DFT (LDA) run on Sb3 Sc1 Se4 Te2 (space group #6) (remark: doubtful: it includes the strain energy of another functional's geometry) finished: ΔE_f = -0.55 eV per atom
HISS run on Zr4GaN3 (space group P63/mmc) finished: DOS within ~0.4 eV of E_F = 0.213 states/eV per atom
BLYP run on Fe4 Ni5 Rh4 (space group #2), neutral rhodium vacancy, calculated in a cell of 26 atoms finished: DOS within ~0.4 eV of E_F = 1.107 states/eV per atom, electron spin polarization in an energy window around E_F = -23.57 %, net magnetic moment of the simulation cell (spin only) = 32.22 Bohr magnetons, max. atomic spin moment m_s = 2.892 Bohr magnetons
DFT-PBEsol run on As1 In4 N1 P2 (space group #1), indium-site iron (site 3 of 4), sublattice concentration 1/16 finished: energy of substitution = 1.68 eV
SevenNet-0 (machine-learned potential) run on tantalum dioxide fluoride (space group #74) finished: atomic volume = 15.6 Å3/atom
DFT-HSE06 run on ordered ZnS₀.₇₅Se₀.₂₅ (space group #160), zinc-site mercury (site 3 of 4), sublattice concentration 1/16 (remark: doubtful: it includes the strain energy of another functional's geometry) finished: energy of substitution = 1.54 eV
r2SCAN+rVV10 run on LiTiP2O7 (space group P21), neutral O vacancy (site 6 of 7), 44-atom cell finished: net magnetic moment of the simulation cell (spin only) = 4 Bohr magnetons, max. atomic spin moment m_s = 0.771 Bohr magnetons
DFT-r2SCAN run on Ti4Fe2As3 (space group Amm2) finished: DOS within ~0.2 eV of E_F = 0.587 states/eV per atom, electron spin polarization in an energy window around E_F = -31.14 %, max. atomic spin moment m_s = 2.242 Bohr magnetons
DFT-r2SCAN run on Ti6ZnSn (space group Pm-3), neutral H interstitial, 32-atom cell, from the pure elements finished: ΔE_f = -0.59 eV
DFT-HSE06 run on Sc1 Se4 Y4(110) surface (space group #87), 18.5 Å thin film finished: workfunction = 3.03 eV
HISS run on Cd2 S2 Se1 Sn1(112̄0) surface (space group #156), 9.9 Å thin film finished: calculated E_g (direct) = 1.383 eV
PET-OMat-S (machine-learned potential) run on Al3 Mo1 Ti2 (space group #65) finished: ΔE_f = -0.35 eV per atom